Computed values

LaMn3Rh4O12 [Im-3] was studied in r2SCAN+U, where its density ρ equals 7.05 g/cm³. AgTiS2 [R-3m, no. 166] was studied in r2SCAN, where its plasma frequency ωp equals 3.65 eV, its rms electron group velocity at EF equals 4.79 ×10⁵ m/s, its ρλ equals 18.0 ×10⁻¹⁶ Ω m², its minimum plasma energy ħω_p equals 3.62 eV, its maximum plasma frequency equals 3.70 eV and its ρ0λ along the best axis equals 17.0 ×10⁻¹⁶ Ω m². YFe2P2 [I4/mmm, no. 139] was studied in r2SCAN, where its interband imaginary permittivity ε″ at 3 eV equals 9.7 and its interband imaginary permittivity ε″ at 5 eV equals 11. Within r2SCAN, Ba7Hf(BO3)6 [R-3, no. 148] is found to have an average volume per atom of 15.1 A^3/atom. Within r2SCAN+U shifted to the HSE06 gap, CrO(PO4) [Cc, no. 9] is found to have an E_onset (direct absorption, α = 1/μm) of 3.39 eV, a calculated absorption edge offset above Eg of 0.16 eV, an E_onset (direct absorption, α = 10/μm) of 4.00 eV, a direct absorption coefficient at 589 nm of 0.00 per μm and an ideal solar cell efficiency for a 0.5 μm thick absorber with direct absorption only of 1.7 %. Within r2SCAN, Fe4CoNi [C2/m, no. 12] is found to have a minimum Fe–Co interatomic distance of 2.45 Å and a minimum Fe–Ni interatomic distance of 2.46 Å. BiInCl6 [C2, no. 5] was studied in r2SCAN+rVV10, where its electron effective mass at 16° from the normal to the bc plane equals 1.3 m0, its electron m* (∥ b) equals 1.8 m0 and its electron mass 16° off the c-axis equals 3.6 m0. Ag2PO4 [I4/mmm, no. 139] was studied in r2SCAN, where its average Bader volume of Ag equals 22.2 Å³, its average Bader volume of P equals 2.9 Å³ and its average Bader volume of O equals 15.7 Å³. La2Zn3Al [Imm2, no. 44] was studied in r2SCAN, where its plasma frequency ωp equals 3.42 eV, its rms electron group velocity at EF equals 3.65 ×10⁵ m/s, its ρλ equals 16.3 ×10⁻¹⁶ Ω m², its minimum plasma energy ħω_p equals 3.24 eV, its maximum plasma frequency equals 3.65 eV and its ρ0λ along the best axis equals 14.3 ×10⁻¹⁶ Ω m². Ta8W2Ru [C2/m] was studied in r2SCAN, where its PDOS(EF) of tantalum 5d orbitals per eV per atom of Ta equals 0.71, its PDOS(EF) of tungsten 5d orbitals per eV per atom of W equals 0.50 and its PDOS(EF) of ruthenium 4d orbitals per eV per atom of Ru equals 0.30. CaAgGa [C2/m, no. 12] was studied in r2SCAN, where its average volume per atom equals 22.0 A^3/atom. YNbO4 [P2/c] was studied in r2SCAN shifted to the HSE06 gap, where its E_onset (direct absorption, α = 1/μm) equals 5.42 eV, its calculated absorption edge offset above Eg equals 0.44 eV, its E_onset (direct absorption, α = 10/μm) equals 5.75 eV, its direct absorption coefficient at 589 nm equals 0.00 per μm and its ideal solar cell efficiency for a 0.5 μm thick absorber with direct absorption only equals 0.0 %. Sr2CeCu2Se5 [C2/m, no. 12] was studied in r2SCAN, where its average volume per atom equals 24.7 A^3/atom. Within r2SCAN+rVV10, Fe4S5 [P4/n, no. 85] is found to have a 3d orbital population per Fe atom (occupied states) of 6.4, an iron 3d band centre (filled states only, valence band top at zero) of -3.21 eV, a 3p orbital population per S atom (occupied states) of 4.7 and a sulfur 3p band centre (filled states only, valence band top at zero) of -3.29 eV. Within r2SCAN+U, Ti2Sn(PO4)3 [R-3c, no. 167] is found to have a Pugh's ductility index (B/G) of 2.26, a longitudinal speed of sound of 7.84 km/s, a shear-wave speed cs of 4.14 km/s, a Debye-averaged speed of sound of 4.63 km/s, a Debye temperature of 581 K and a κL,min of 1.6 W/m-K. Within r2SCAN, YNi3ZnAl [P2/m] is found to have a formation energy of -0.49 eV atom⁻¹.